DFT results

Al3MoNb12 [Pmmm], neutral niobium vacancy (site 1 of 5), 32-atom supercell, elemental reference states | r2SCAN | formation energy E_f 3.25 eV
Co2Ga4Hf3 [P3], neutral cobalt vacancy (next to 3 Ga and 6 Hf), 27-atom supercell, elemental reference states | HSE06 (remark: doubtful: it includes the strain energy of another functional's geometry) | formation energy E_f 1.08 eV